Computed values

compound, space group, system, functional, substitution energy E_sub [eV]
Hg2CuTi-type Mn2CoGe, -, "Fe on the Ge site, 1 in every 8 substituted", MACE-MPA-0 (machine-learned potential), 0.95
AgAlO2, P63/mmc, "B substituting for Al, 1 in 8", HSE06, 4.10
Ag4Zn, C2/m, "Pt substituting for Ag, 1 in 24", PET-MAD-S 1.6 (machine-learned potential), -0.57
barium titanium molybdenum oxide Ba2TiMoO6, I4/mmm, "Cl on the O site, 1 in every 18 substituted", r²SCAN, 3.85